CaIrIn4 (Pmma, #51), r2SCAN-relaxed structure, b < c < a by HSE06 + Boltzmann transport with a constant relaxation time (remark: the same calculation in r2SCAN missed its lab check on Hall coefficients for a constant mean free path) → ordinary weak-field Hall coefficient at 295 K (negative if electron-like) (field along a) 8.73 ×10⁻¹⁰ m³/C, ordinary weak-field Hall coefficient at 295 K (negative if electron-like) (field along b) 9.56 ×10⁻¹⁰ m³/C, ordinary weak-field Hall coefficient at 295 K (negative if electron-like) (field along c) 8.25 ×10⁻¹⁰ m³/C, ordinary weak-field Hall coefficient at 295 K (negative if electron-like) (averaged over directions) 8.85 ×10⁻¹⁰ m³/C
alpha-Bi2Te3, As_i, chemical potentials referenced to the elemental phases by rev-vdW-DF2 with HSE06 band edges (remark: a lower state may be missing; not checked against measurements) → formation energy with Fermi level in mid gap 1.41 eV, most stable charge with Fermi level in mid gap 3 e